Within PET-MAD-S 1.6 (machine-learned potential), Rh2KP2 (I4/mmm) is found to have an E_form of -0.9 eV per atom.
CdSn2As2 (R-3m) (+4.5% shear strain between [11-20] and [1-100]) was studied in PBEsol, where its DOS within ~0.2 eV of E_F equals 0.283 states/eV per atom, its E_strain equals 4.475 meV atom⁻¹ and its stress in shear equals 1.354 GPa.